Simulation summary

1. Sb4SeS2Te3 (space group Cm): DFT (PBEsol) (remark: doubtful: the cell and its end members may not have kept one structure) energy of mixing from Sb4S3Te3 and Sb4Se3Te3 in the Cm structure 11.08 meV/atom